PBEsol molecular dynamics gives one impact of a neutral 35 eV Ar atom on bare TiN(100) (incident along the normal, aimed at a point 0.1 Å from the middle of the widest gap between the top atoms, on a line that passes 1.40 Å from N at the top and 1.58 Å from N at the top, slab at 0 K) (remark: not checked against measurements; one trajectory, not a mean) a number of the slab's bonds left broken of 0.00.

r²SCAN molecular dynamics gives one impact of a neutral 15 eV Ar atom on clean (100) surface of MgO (incident along the normal, aimed at a point 0.1 Å from the middle of the widest gap between the top atoms, on a line that passes 1.40 Å from O at the top and 1.45 Å from Mg at the top, slab at 0 K) (remark: not checked against measurements; one trajectory, not a mean) a number of the slab's bonds left broken of 0.00.

r²SCAN molecular dynamics predicts that one impact of a neutral 25 eV Ar atom on Si(111), with one H on each top Si atom, after 5.2 exchanges per nm² of H for F (incident along the normal, aimed at a point 0.1 Å from the highest Si atom, on a line that passes 0.10 Å from H 1.5 Å above the top and 0.10 Å from Si at the top, slab at 0 K) (remark: not checked against measurements; one trajectory, not a mean) has a number of the slab's bonds left broken (between the atoms that remain, after relaxing) of 3 and a number of new bonds in the slab (between the atoms that remain, after relaxing) of 7.

r²SCAN molecular dynamics predicts that one impact of a neutral 25 eV Ar atom on hydroxylated monoclinic HfO2 (-111) with terminal and bridging OH densities of 2.3 and 2.3 nm⁻² (incident along the normal, aimed at a point 0.1 Å from the highest Hf atom, on a line that passes 1.78 Å from O 0.7 Å below the top and 0.10 Å from Hf 1.7 Å below the top, slab at 0 K) (remark: not checked against measurements; one trajectory, not a mean) has a number of the slab's bonds left broken of 0.00.

r²SCAN molecular dynamics predicts that one impact of a neutral 25 eV Xe atom on slab of Si0.5Ge0.5(100)-(2×1) with one Cl at each end of every surface dimer (normal incidence aimed 0.53 Å from Cl and 1.22 Å from Ge, the first 2.0 Å above the top and the second at the top, slab at 0 K) (remark: not checked against measurements; a longer run might end differently; the slab is thin for this impact; one trajectory, not a mean) has a number of the slab's bonds left broken (between the atoms that remain, after relaxing) of 4 and a number of new bonds in the slab (between the atoms that remain, after relaxing) of 8.

r²SCAN molecular dynamics predicts that one impact of a neutral 25 eV O atom on bare Ru(0001) (incident along the normal, aimed at a point 0.1 Å from the highest Ru atom, on a line that passes 0.10 Å from Ru at the top and 1.48 Å from Ru 2.0 Å below the top, slab at 0 K) (remark: not checked against measurements; the pseudopotentials make the closest collision's repulsion too high; one trajectory, not a mean) has a number of the slab's bonds left broken of 0.00.